Calculated properties

compound	theory	remark	diffusion barrier along [1-10] [eV]	diffusion barrier along [11-2] [eV]	migration barrier along the easiest direction, referenced to bulk [eV]	migration barrier in the easiest direction minus the bulk's, plus the segregation energy [eV]
substitutional S–V_Al pair diffusion along the Σ3 (111)[1-10] symmetric tilt grain boundary in CsCl-type NiAl	PBEsol	not checked against measurements; the defect's lowest form includes an antisite, and might come apart; a path might leave an antisite behind; may depend on the cell's width; a lower path may exist	1.69	1.69	-0.49	-0.94